Calculated properties

DFT (r2SCAN) gives Mo5NbTi in Fmm2 (uniaxial strain ∥ [010]: -1%) a maximum distance from Ti to its first-shell neighbors of 3.287 Å and a strain averaged over the two transverse directions of 0.334 %.
DFT (r2SCAN) predicts that Ti12CO3N2 in Cmm2 (at p = 7.5 GPa) has a maximum distance from Ti to its first-shell neighbors of 2.085 Å and a volume change of -3.394 %.
HSE06+D3 predicts that ordered Zr0.5Ti0.5S2 in P2/m (-1.5% (100) biaxial strain) has a maximum distance from Ti to its first-shell neighbors of 2.425 Å and an out-of-plane strain normal to (100) of 0.519 %.
DFT (PBEsol) predicts that Ti2Si2O7 in C2/m (uniaxial strain ∥ [010]: +2.25%) has a maximum distance from Ti to its first-shell neighbors of 2.096 Å and a strain averaged over the two transverse directions of -0.846 %.
rVV10 gives MoNbTi2Se8 in Cm (+1.5% (100) biaxial strain) a maximum distance from Ti to its first-shell neighbors of 2.656 Å and an out-of-plane strain normal to (100) of -1.012 %.
DFT (PBEsol) gives Ga3InTi2Dy in Fmm2 a maximum distance from Ti to its first-shell neighbors of 2.857 Å.
DFT (r2SCAN) gives W4TiTa in C2/m (uniaxial strain ∥ [010]: -1.6%) a maximum distance from Ti to its first-shell neighbors of 2.788 Å and a strain averaged over the two transverse directions of 0.458 %.
DFT (r2SCAN) predicts that CoTiSi in Pnma (uniaxial strain ∥ [100]: -2%) has a maximum distance from Ti to its first-shell neighbors of 3.245 Å and a strain averaged over the two transverse directions of 0.505 %.